DFT results

PBEsol + dilute-defect thermodynamics gives a native molybdenum interstitial (Mo_i) in Mo3Al (space group Pm-3n, No. 223) (most stable open-site configuration found, dumbbells excluded) (remark: not checked against measurements) an effective formation energy at 300 °C in the stoichiometric crystal of 7.61 eV, an Arrhenius formation energy at 300 °C in Al-rich material (0.2 at.% excess Al) of 7.95 eV and an Arrhenius formation energy at 300 °C in Mo-rich material (0.2 at.% excess Mo) of 7.28 eV.